First-principles data

Calculations on K2TeI2Br2 in Pmmn with PET-OMAD-S (machine-learned potential) yield a transverse speed of sound in a polycrystal of 1.282 km/s and an elastic Debye temperature of 126.0 K.
Calculations on chalcopyrite silver aluminum sulfide in I-42d with DFT-r2SCAN yield a transverse speed of sound in a polycrystal of 2.292 km/s and an elastic Debye temperature of 278.1 K.
With DFT-r2SCAN, we obtain for In4MnPd5 in P4/mmm (remark: not the ground state) a transverse speed of sound in a polycrystal of 1.806 km/s and an elastic Debye temperature of 236.5 K.
Calculations on Sr2RhMnN in P4/mmm with DFT-r2SCAN yield a transverse speed of sound in a polycrystal of 2.576 km/s and an elastic Debye temperature of 302.4 K.
Calculations on SrCaNI in P-3m1 with DFT-r2SCAN yield a transverse speed of sound in a polycrystal of 2.642 km/s and an elastic Debye temperature of 298.7 K.
Calculations on Nb4WMo3 in I4/mmm (ordered, space group I4/mmm, 50% unlike pairs) with PET-MAD-S 1.6 (machine-learned potential) yield a transverse speed of sound in a polycrystal of 2.396 km/s and an elastic Debye temperature of 311.4 K.
Calculations on Mn7CuO8 in P4/mmm (on the lattice of Mg7CuO8) with DFT-r2SCAN yield a transverse speed of sound in a polycrystal of 2.897 km/s and an elastic Debye temperature of 463.8 K.
With DFT-PBEsol, we obtain for CoNi12Ag3 in P4/mmm a transverse speed of sound in a polycrystal of 2.918 km/s and an elastic Debye temperature of 430.3 K.
Calculations on MnFe3B4 in C2/m with MACE-MPA-0 (machine-learned potential) yield a transverse speed of sound in a polycrystal of 4.987 km/s and an elastic Debye temperature of 825.2 K.
With DFT-PBEsol, we obtain for cubic Laves phase NpOs2 a transverse speed of sound in a polycrystal of 1.543 km/s and an elastic Debye temperature of 201.9 K.
Calculations on W2Co3Cu in R-3m with DFT-PBEsol yield a transverse speed of sound in a polycrystal of 3.165 km/s and an elastic Debye temperature of 461.4 K.
Calculations on CaCoAgSi2 in I-4m2 (in the unit cell of CaCoCuSi2) with DFT-r2SCAN yield a transverse speed of sound in a polycrystal of 3.655 km/s and an elastic Debye temperature of 487.8 K.